Calculations on orthorhombic Fe₃GaAl₂ (Pmmm, No. 47) with r2SCAN meta-GGA yield a net magnetic moment of 0.00 μB/atom. Calculations on triclinic (O₂)₂Al₄(F₂)F₁₄ (P-1, No. 2) with r²SCAN+rVV10 yield a net magnetic moment of 0.00 μB/atom. Calculations on wurtzite MgTe with HSE06 hybrid DFT yield a computed least direct gap of 3.38 eV and a computed band gap with spin-orbit coupling of 3.09 eV. Experiment gives MgTe (P63mc) a band gap of 3.49 eV (β, wurtzite, direct). With r2SCAN meta-GGA, we obtain for Mg2Ta2O5 (P-1) a formation energy of -2.76 eV/atom.